Calculated properties

We ran PBEsol on r²SCAN+rVV10 geometries on a shorted metal-ferroelectric-metal structure of Pca2_1 Hf₀.₅Zr₀.₅O₂(001) with O-terminated IrO₂(100) as top and bottom electrodes (8 cation planes thick, ordered alloy, rutile IrO2 strained to fit the film, abrupt single-domain model, polarization counted from cubic fluorite, with 1/2 O added for each outermost cation at its top interface, polarized toward the top interface, reached by spontaneous reversal from the opposite polarity) (remark: not checked against measurements; the reference film became distorted at an interface; includes any change in the interface's reconstruction) and found that its energy change from the stoichiometric interface (relative to O2 at 0 K, uncorrected, with the stoichiometric capacitor polarized the opposite way) is -0.34 eV per O added.
We ran RPBE on r²SCAN+rVV10 geometries on a shorted capacitor of wurtzite Al0.67Sc0.33N (0001) between Ti-ended TiN(111) electrodes (8 cation planes thick, ordered alloy with zigzag chains of the rarer cation, rock-salt TiN strained to fit the film, single domain, with 1/3 O added for each outermost cation at its top interface, polarized toward the top interface) (remark: not checked against measurements; the electrode is strained by up to 5.6%; includes any change in the interface's reconstruction) and found that its formation energy of the O-rich interface from the stoichiometric one, referenced to O₂ at 0 K without correction is -4.37 eV per O added.
We ran RPBE on r²SCAN+rVV10 geometries on a shorted metal-ferroelectric-metal structure of Pca2_1 ZrO₂(001) with Ti-terminated TiN(111) as top and bottom electrodes (8 cation planes thick, rock-salt TiN strained to fit the film, abrupt single-domain model, polarization counted from cubic fluorite, with 1/2 O added for each outermost cation at its top interface, polarized toward the top interface) (remark: not checked against measurements; includes any change in the interface's reconstruction) and found that its formation energy of the O-rich interface from the stoichiometric one, referenced to O₂ at 0 K without correction is -4.88 eV per O added.
When a Pca2_1 Hf₀.₅Zr₀.₅O₂(111) ferroelectric capacitor with Pt(111) electrodes under short-circuit boundary conditions (6 cation planes thick, ordered alloy, fcc Pt strained to fit the film, abrupt single-domain model, polarization counted from cubic fluorite, with 1 O added for each outermost cation at its top interface, polarized toward the top interface) is calculated with LDA on r²SCAN+rVV10 geometries (remark: not checked against measurements; an electrode reconstructed; an energy is sensitive to the k-mesh; an electrode reconstructed in the reference capacitor; includes any change in the interface's reconstruction), the formation energy of the O-rich interface from the stoichiometric one, referenced to O₂ at 0 K without correction is -1.20 eV per O added.
When an MFM capacitor at V = 0 (film: Pca21 ZrO₂ (111), both electrodes: Ru (0001)) (6 cation planes thick, hcp Ru strained to fit the film, abrupt single-domain model, polarization counted from cubic fluorite, with 1/2 O added for each outermost cation at its top interface, polarized away from the top interface) is calculated with RPBE on r²SCAN+rVV10 geometries (remark: not checked against measurements; includes any change in the interface's reconstruction), the formation energy of the O-rich interface from the stoichiometric one, referenced to O₂ at 0 K without correction is -1.89 eV per O added.
When an MFM capacitor at V = 0 (film: Pca21 HfO₂ (001), both electrodes: W (110)) (8 cation planes thick, bcc W strained to fit the film, abrupt single-domain model, polarization counted from cubic fluorite, with 1 O added for each outermost cation at its top interface, polarized away from the top interface) is calculated with PBEsol on r²SCAN+rVV10 geometries (remark: not checked against measurements; includes any change in the interface's reconstruction), the formation energy of the O-rich interface from the stoichiometric one, referenced to O₂ at 0 K without correction is -3.89 eV per O added.